Cs2MnBr6, slab model of the (111) surface, ~12 Å thick, indexed on the ordered crystal's axes, outermost Cs replaced by Rb / r2SCAN / magnetic moment: 0.3 μ_B/atom
La2Au4Al3Si (space group P-4m2, no. 115), Pt_Au (site 1 of 3), sublattice concentration 1/16 / r²SCAN+D3(BJ)-ATM+SOC / density of states within about 0.4 eV of the Fermi energy: 0.463 states/eV per atom
BaAl2Ge2(101) surface (space group I4/mmm, no. 139), d_slab = 12.1 Å / SevenNet-l3i5 (machine-learned potential) / γ_surf: 0.5 J m-2
TiBr2I (space group Amm2, no. 38), neutral O_i, supercell size: 32 atoms, reference: pure elements / rVV10 / formation enthalpy: -2.5 eV
VW2Pd12 (space group I4/m, no. 87) / BEEF-vdW / atomic volume: 15 Å³ per atom
Cr2WMoN4(11-20) surface (space group P-6m2, no. 187), d_slab = 4.2 Å / HSEsol (remark: doubtful: it includes the strain energy of another functional's geometry) / γ_surf: 3.2 J m-2
ZrSSe (space group Pmn2_1, no. 31), 2D form, 3 layers thick / TASK / ionization potential (IP): 6.3 eV
Pd4CoCu3O8 (space group R-3m, no. 166) / PBEsol / calculated energy gap: 0.0 eV
CaBi2TiO6 (space group R3, no. 146) / TASK / calculated largest gap near EF: 3.836 eV / calculated gap between the highest occupied and lowest unoccupied levels: 3.836 eV
Fe4Pd4Ni (space group I4/mmm), (001) surface, 5.4 Å film / HISS / largest local spin magnetic moment μ_spin: 3.519 Bohr magnetons
CuNiO2(100) surface (space group C2/m, no. 12), d_slab = 12.1 Å / r2SCAN (remark: doubtful) / work function: 4.6 eV
Sc2S3, Se_S (3-fold site) in a sheet, sublattice concentration 1/21 / PBEsol / energy of substitution: 0.4 eV
CoAu2CuSn4 (space group P3m1, no. 156) / r²SCAN+rVV10 / density of states within about 0.2 eV of the Fermi energy: 0.406 states/eV per atom
GdNiAl (space group P-62m, no. 189), Zr_Gd, sublattice concentration 1/9 / r2SCAN / density of states within about 0.4 eV of the Fermi energy: 0.679 states/eV per atom / spin polarization P close to the Fermi level: 5.93 % / M_tot per cell: 58.81 Bohr magnetons / largest local spin magnetic moment μ_spin: 7.165 Bohr magnetons
Na2AcSbTe4 (space group P2/m, no. 10), Br_Te (next to 1 Ac, 3 Na and 2 Sb), sublattice concentration 1/16 / r2SCAN / calculated largest gap near EF: 0.937 eV / calculated gap between the highest occupied and lowest unoccupied levels: 0.000 eV
BaVF6 (space group R-3m, no. 166) / HISS / largest local spin magnetic moment μ_spin: 0.839 Bohr magnetons
TiGeTe4, neutral Te-on-Ti antisite in a sheet, 36-atom cell / r2SCAN (remark: doubtful) / electron affinity (EA): 4.1 eV
Zn2SiO4 (space group I-42m, no. 121) / MACE-MPA-0 (machine-learned potential) / formation energy from the elements: -2.2 eV atom⁻¹; vs measured: Zn2SiO4 (R-3): formation enthalpy = -1636.7 kJ/mol (298 K)
Y2SnN (space group R-3m), (11-20) surface, 5.2 Å film / MACE-MPA-0 (machine-learned potential) / γ_surf: 1.1 J m-2
Co3Ni2Si5 (space group P4/mmm) / PET-OMat-S (machine-learned potential) / formation energy from the elements: -0.4 eV atom⁻¹
LiMgRh2Zn2 (space group P1, no. 1) / r²SCAN+SOC (remark: doubtful: it includes the strain energy of another functional's geometry) / formation energy from the elements: -0.4 eV atom⁻¹
Be2SeTe (space group I-42d), P substituting for Te, 1 in 16 / PET-OMat-S (machine-learned potential) / energy of substitution: 0.2 eV
Ta5Fe(101) surface (space group P4/mmm, no. 123), d_slab = 6.0 Å / EAM (force field) / γ_surf: 2.6 J m-2
K<sub>2</sub>LaO<sub>4</sub>Y (space group P2/m, No. 10), Rb replacing K (site 2 of 2), 1/8 substitution / r2SCAN / lattice parameter along the a axis: 6.229 angstrom / unit cell dimension b: 3.587 angstrom / c-axis length: 6.595 angstrom / average nearest-neighbor distance at the 6-coordinate dopant site: 2.838 angstrom / per-atom volume change ΔV/V0: 1.009 %